First-principles data

When NbTeF2 [P4/mmm] (biaxial ε_∥ = +2.4%, (001) plane) is calculated with DFT (PBEsol), the lowest zone-centre optic mode frequency (negative when imaginary) is 69.35 1/cm.